| crystal | space group | system | functional | remark | result |
|---|---|---|---|---|---|
| alpha-Al2O3 | R-3c | interstitial Cu, net spin 1 μB at charge 0 and 0 μB at charge -1, in a metastable form at charge 0 | HISS | one charge is never the lowest (negative U); such values missed their lab check | vertical photoionisation energy for electron release from charge state -1 4.56 eV; vertical photoluminescence energy for hole capture at charge -1 4.88 eV |
| α-cristobalite SiO2(101) with 4.9 single silanols per nm² | - | C atom (in C10H25HfN2O; bonded to 3 H and C; one of 5 alike) of the adsorbed product of the step O-Hf(NEtMe)3* + tBuOH → O-Hf(NEtMe)2(OtBu)* + HNEtMe (earlier: Hf(NEtMe)4 binds at O-H and loses NEtMe as HNEtMe), coverage 0.61 per nm² | PBEsol ΔSCF on r²SCAN+rVV10 geometries | not checked against measurements; the product may have lower forms | core-level C 1s binding-energy shift (relative to C bonded to 3 H and C in gaseous tBuOH) -0.58 eV |